{"formula": "ZrSn3S6Te2", "sg": "Cm", "case": "+2.4% biaxial strain in the (001) plane", "xc": "PBE", "density of states within about 0.4 eV of the Fermi level [states/eV per atom]": 0.230, "mean in-plane stress, positive in tension [GPa]": 0.858}
{"formula": "HfNb2Mo3N6", "sg": "P3m1", "case": "+3% uniaxial strain along [1-100]", "xc": "r²SCAN", "density of states within about 0.4 eV of the Fermi level [states/eV per atom]": 0.397, "energy relative to the unstrained cell [meV/atom]": 10.87, "uniaxial stress, positive in tension [GPa]": 11.15}
{"formula": "SnCdO2", "sg": "Pm", "case": "on the lattice of SnZnO2", "xc": "PBE", "density of states within about 0.4 eV of the Fermi level [states/eV per atom]": 0.086}
{"formula": "orthorhombic ordered Ta0.5Nb0.5C", "sg": "No. 74", "xc": "LDA", "density of states within about 0.4 eV of the Fermi level [states/eV per atom]": 0.333, "energy relative to the P4/mmm order [meV/atom]": -0.492}